Computed values

Calculations on copper(II) chromate [C2/c, monoclinic] with r²SCAN yield a volume of 14 Å³ per atom.
With r2SCAN+rVV10, we obtain for La3BiN [Pm-3m, cubic] a reflectance (450 nm) of 34 %, a reflectance (550 nm) of 23 %, a reflectance (633 nm) of 41 % and a reflectance (650 nm) of 39 %.
With r²SCAN, we obtain for Ba3AlO4F [Pnma, orthorhombic] a volume of 17 Å³ per atom.
With r²SCAN, we obtain for Y4HfPd15 [P4/mmm, tetragonal] a plasma frequency of 3.99 eV, a rms Fermi velocity of 6.28 ×10⁵ m/s, a resistivity times mean free path of 20.9 ×10⁻¹⁶ Ω m², a lowest plasma frequency of 3.93 eV, a highest plasma frequency of 4.02 eV and a resistivity times mean free path along best axis of 19.5 ×10⁻¹⁶ Ω m².